{"compound": "BaIn2O4", "space_group": "Pna2_1", "method": "r2SCANh", "remark": "without LO-TO splitting", "highest zone-center phonon [cm⁻¹]": 658}
{"compound": "LiMgN4WY", "space_group": "P2_1/c", "method": "r2SCAN meta-GGA", "remark": "without LO-TO splitting", "highest zone-center phonon [cm⁻¹]": 902}